Simulation summary

According to PET-MAD-S 1.6 (machine-learned potential), CaLaSe2 (P4/mmm) (+0.75% biaxial strain in the (001) plane) has an E_strain of 1.595 meV/atom and a half-trace of the in-plane stress tensor (compression negative) of 1.216 GPa. At the BLYP level, Ti₅WCo₄ (#123) (pressurized to 2.5 GPa) shows a near-Fermi-level density of states (DOS, window half-width ≈ 0.2 eV) of 1.043 states/eV per atom. According to r²SCAN, Nb₃FeCu (#69) (-2.25% equibiaxial strain in (001), other strain components zero) has an average nearest-neighbor distance ⟨d_NN⟩ of 2.435 Å, a shortest bond length from Nb to its first coordination sphere of 2.472 Å and a longest Nb–X distance (X = first-shell neighbor) of 3.215 Å. At the r²SCAN level, CuGeO₃ (#14) ((001)-plane biaxial strain: +3%) shows a longest O–X distance (X = first-shell neighbor) of 2.203 Å and an out-of-plane strain ε_⊥ for the (001) orientation of -2.400 %. According to r²SCAN, BaAg₂SiO₃Se (#35) has an electron effective mass of 0.35 m_0. At the PBEsol level, Ba₂PbTiO₆ (#225) ((001)-plane biaxial strain: +2%) (remark: doubtful) shows a hole effective mass m_h* harmonically averaged over directions of 1.198 m_0. At the r²SCAN level, Ti₂CrIr₂CuGa₂ (#115) (ordering with P4̄m2 symmetry, 33% of pairs unlike) shows a near-Fermi-level density of states (DOS, window half-width ≈ 0.4 eV) of 0.628 states/eV per atom and an energy per atom referenced to the P4̄m2-ordered phase with 100% unlike pairs of 158.2 meV/atom. According to r²SCAN+SOC, ScPd₂Cd (#225) has a near-Fermi-level density of states (DOS, window half-width ≈ 0.2 eV) of 0.542 states/eV per atom. At the r²SCAN level, Mo₂RhNi (#59) shows a longest Rh–X distance (X = first-shell neighbor) of 2.797 Å. According to r²SCAN, MgRuCo₂C (#123) has a B_0 of 141 GPa. According to PET-OMat-S (machine-learned potential), VPd5Si (P4/mmm) has an E_form of -0.45 eV/atom. At the HSE06 level, Ti₂TaNbCo₁₂ (#123) shows a near-Fermi-level density of states (DOS, window half-width ≈ 0.4 eV) of 0.276 states/eV per atom. According to PET-OMAD-S (machine-learned potential), Ga₃Al₃P₄As₂ (#156) (remark: without LO-TO splitting) has a maximum zone-center phonon frequency (no LO-TO splitting) of 448 cm⁻¹. At the HSE06 level, V3Pd2Pt (P4/mmm) (+1.6% uniaxial strain along [110]) shows a near-Fermi-level density of states (DOS, window half-width ≈ 0.2 eV) of 0.535 states/eV per atom, an E_strain of 1.665 meV/atom and an axial stress under uniaxial loading (tensile positive) of 2.533 GPa. According to r²SCAN, CuIn₃ (#194) has an E_form of 0.16 eV/atom. According to LDA, Li₈Se₃SO₁₆ (#3) has an E_form of -1.71 eV/atom.